First-principles data

According to r2SCAN meta-GGA, Fe2IrGe [F-43m] has a states at the Fermi level of 0.54 per eV per atom.
According to r2SCAN meta-GGA, SnMg4Sr2Ge3 [#115] has a states at Fermi level with spin-orbit coupling of 0.17 per eV per atom.
According to r²SCAN+rVV10, C12H14Cl2N2O8 [#2] has a calculated least direct gap slope with log volume of -1.10 eV and a hydrostatic bulk modulus of 16.5 GPa.
At the r²SCAN+U level, SnFeAc2O6 [#14] shows a sizes of spin moments (with spin-orbit coupling, Fe) of 3.43 μB.
At the r2SCAN meta-GGA level, RuP2O7 [#2] shows an electron density of states mass of 5.6 m_e, an effective density of conduction states at 300 K of 3.3e+20 per cm³, a distance to the next conduction band of its spin of 0.04 eV, a hole density of states mass of 20 m_e, an effective density of valence states at 300 K of 2.2e+21 per cm³ and a distance to the next valence band of its spin of 0.04 eV.
According to r²SCAN+rVV10 shifted to the HSE06 gap, Cs2Se [Fdd2] has a refractive index at long wavelengths of 1.95, an electronic permittivity of 3.81, a refractive index at 589 nm of 2.06, a birefringence at long wavelengths of 0.035, a birefringence at 589 nm of 0.035 and a Abbe number of 10.
According to r²SCAN+rVV10, C10H15ClN4OSZn [P-1] has a hole mass (at 24° from a) of 3.5 m_e, a hole mass (at 24° from [111]) of 8.3 m_e and a hole mass (at 9° from c) of 31 m_e.
According to r²SCAN+rVV10 shifted to the HSE06 gap, C19H11Cl2MnN3 [#2] has a refractive index at long wavelengths of 1.93, an electronic permittivity of 3.73, a refractive index at 589 nm of 2.03, a birefringence at long wavelengths of 0.584, a birefringence at 589 nm of 0.701 and an onset of direct absorption at 1 per μm of 3.14 eV.
According to r2SCAN meta-GGA, InCu5Eu [#166] has a states at the Fermi level of 0.45 per eV per atom.
At the r2SCAN meta-GGA level, NbTiBiO6 [#163] shows a nearest neighbours (Ti–O) of 1.96 Å, a nearest neighbours (Nb–O) of 1.99 Å and a nearest neighbours (Bi–O) of 2.38 Å.
According to r²SCAN+U, Li2Ni3F8 [C2/m] has a volume of 11.1 Å³/atom.
At the r²SCAN+rVV10 level, InIrBa2N [#123] shows a resistivity times mean free path along worst axis of 26.0 ×10⁻¹⁶ Ω m².